Calculated properties

amorphous In-Ga-Zn-O (In:Ga:Zn = 5:1:3), In atom (bonded to 5 O; to 6 O without the defect; 2.31 Å from the defect) at an O vacancy (charge +2; the missing O was bonded to 3 In and 1 Ga; nearest metals In at 2.3 Å, In at 2.3 Å, Ga at 2.5 Å, In at 2.6 Å and In at 3.4 Å) by DFT (r2SCAN) (remark: not checked against measurements; a learned potential made the glass; without the cell's charged background, about 0.2 eV higher per unit of positive charge; with the core hole its sign may differ) -> ΔEB(In 1s, initial state) with respect to the pristine-film In average 0.49 eV, In 1s binding energy shift in the initial-state approximation, relative to the same atom without the defect 0.26 eV